At the PBEsol level, monoclinic Co2Sc2Zr3 (C2/m) (at 3 GPa) shows a density of states within about 0.2 eV of the Fermi level of 1.095 states/eV per atom.